First-principles data

We ran optB88-vdW on a two-dimensional (2D) nanosheet of NbScSe2Te2 [Pmn21] (1L) and found that its energy of cleavage is 0.4 J/m^2. When a sheet of AlGaCl6 [C2] (1 layer) is calculated with LDA (remark: doubtful), the hole effective mass mh* harmonically averaged over directions is 1.042 m0. When the (0 0 1) surface of BiIn [P4/nmm] (film thickness 14.7 Å) is calculated with revPBE, the electron work function is 4.2 eV. We ran GGA-PBE on the (0 1 0) surface of monoclinic ZrLi2O3 (film thickness 13.6 Å) and found that its E_vac − E_CBM is 2.5 eV. We ran GGA-PBE on Hf_Ti in a sheet of TiSe2 (1 of 12 replaced) and found that its unit-cell parameter a is 3.560 Å, its vertical distance between the top and bottom atoms is 3.157 Å, its mean distance between the dopant and its 6 nearest neighbours is 2.655 Å and its per-atom area change ΔA/A0 is 1.150 %. We ran GGA-PBE on PbSn4GeTe6 [C2/m] (remark: doubtful: it includes the strain energy of another functional's geometry) and found that its ΔHf is -0.3 eV per atom. We ran LDA on V_Al (q = 0) in AlSb [P3m1] ((0001)-oriented, in-plane biaxial strain of +2.25%, supercell size 36 atoms) and found that its average outward displacement of the defect's nearest neighbors is -0.209 Å and its maximum atomic displacement in the host lattice is 0.331 Å. We ran GGA-PBE on V_O (q = 0) (next to 3 Pt) in PtIrO4 [P-3m1] (pure-element reservoirs, 24-atom supercell) (remark: doubtful: it includes the strain energy of another functional's geometry) and found that its formation energy E_f is 2.0 eV. When the (0 0 1) surface of ordered Hf0.5Ti0.5Si2 [C2/m] (film thickness 12.8 Å) is calculated with LDA, the DOS near EF (about ±0.2 eV) is 0.330 states/eV per atom. We ran LDA on the (110) surface of rutile TiO2 [P42/mnm] (9.7 Å film) and found that its E_surf is 1.1 J/m^2. In experiments on TiO2 (rutile, P42/mnm), the mean surface energy is 2.2 J/m² (anhydrous surface). We ran LDA on Pb_Ga (site 1 of 3) in Al2Ga3As4Sb [Cm] (1 of 9 replaced) and found that its calculated E_gap (HOMO-LUMO) is 0.000 eV. We ran GGA-PBE on the (100) surface of SiGeO4 [P21] (4.4 Å film) and found that its E_surf is 0.4 J/m^2. When Zn2Ge2AsP3 [C2] is calculated with GGA-PBE, the ΔHf is -0.2 eV per atom. We ran GGA-PBEsol on the (11-20) surface of CdMgSSe [P3m1] (film thickness 8.3 Å) and found that its E_surf is 0.4 J/m^2. We ran GGA-PBE on PbSrF4 [R-3m] and found that its hole effective mass mh* harmonically averaged over directions is 4.793 m0. We ran PBE+D3(BJ) on a sheet of VOClBr [Imm2] (1 layer) and found that its net magnetization is 0.2 μB/atom. When Hf4PbSrBa2O12 [I4/mmm] is calculated with r²SCAN, the formation energy referenced to the P4/mmm phases of BaSrHf2O6 and BaPbHf2O6 is -0.228 meV/atom. We ran r²SCAN on the (0 0 1) surface of HfSrO3 [Pnma] (film thickness 11.5 Å) and found that its E_surf is 1.4 J/m^2. We ran GGA-PBEsol on rock salt CsH and found that its εs is 10. When V_O (q = 0) (next to 1 Ir and 2 Ru) in IrRu2WO8 [Cmmm] (supercell of 24 atoms) is calculated with GGA-PBE, the DOS near EF (about ±0.4 eV) is 0.552 states/eV per atom. When the (11-20) surface of BAlNP [R3m] (film thickness 6.3 Å) is calculated with WC (remark: doubtful: it includes the strain energy of another functional's geometry), the E_surf is 1.6 J/m^2. We ran GGA-PBEsol on W3Ag [Fm-3m] and found that its volume is 16 Å^3/atom. We ran MACE-MPA-0+D3(BJ) (machine-learned potential) on the (0 1 0) surface of ZnPbO2 [P21/m] (film thickness 5.5 Å) and found that its E_surf is 0.7 J/m^2. When a two-dimensional (2D) nanosheet of Sb2SSeTe [R3m] (1L) is calculated with HSE06@PBE (remark: doubtful), the E_vac − E_CBM is 4.2 eV.